formula	symmetry	case	theory	remark	log₁₀ solubility of I (I/host atomic ratio) at 100 °C	log₁₀ solubility of I (I/host atomic ratio) at 400 °C	log₁₀ solubility of I (I/host atomic ratio) at 800 °C
titanium(IV) carbide (TiC)	Fm-3m, no. 225	interstitial I (I_i), kick-out configuration with I on the C site, in equilibrium with 1 bar I2, provided no compound precipitates	r2SCAN	not checked against measurements; the small cell strains the interstitial, raising its energy	-136.6	-77.7	-50.3
nickel (Ni)	Fm-3m, no. 225	interstitial I (I_i), ferromagnetic, I takes a site of Ni and pushes that atom out, under 1 bar of I2, if no compound forms	RPBE	not checked against measurements; the lowest interstitial has a host atom off its site, which may take a high barrier to reach; in the undisturbed crystal it would dissolve less, bind to vacancies more strongly and perhaps move faster; the small cell strains the interstitial, raising its energy	-95.4	-54.3	-35.1
iridium(IV) oxide (IrO2)	P42/mnm, no. 136	interstitial I (I_i), in equilibrium with HI and H2 at 1 bar each, compound phases excluded	PBEsol on rescaled r2SCAN geometries	not checked against measurements; the small cell strains the interstitial, raising its energy	-118.8	-68.4	-45.0